DFT results

compound & space group & case & theory & remark & defect formation enthalpy ΔH$_f$ [eV] \\
\hline
Sc2Ga2SiO8 & C2/m & neutral O vacancy (next to 3 Ga and 1 Sc), 39-atom cell, from the pure elements & GGA-PBE & doubtful: it includes the strain energy of another functional's geometry & 4.47 \\